Computed values

Q: What does PBE0@PBE give for Zn2HfSiO6 (R3, no. 146)?
A: The calculated VBM–CBM gap is 6.21 eV.

Q: What does CHGNet 0.3.0 (machine-learned potential) give for polar orthorhombic ZrO2 (-2% biaxial strain in the (001) plane)?
A: The strain energy per atom is 9.383 meV atom⁻¹ and the average of the two in-plane principal stresses (tension taken as positive) is -6.753 GPa.

Q: What does DFT-PBE give for MgPbGe2N4 (Cm) (at 8 GPa)?
A: The average volume per atom is 13.3 Å3/atom.

Q: What does Stillinger-Weber (force field) give for Zn2SSe (P3m1, no. 156) (-1% uniaxial strain along [11-20])?
A: The average volume per atom is 21.3 Å3/atom.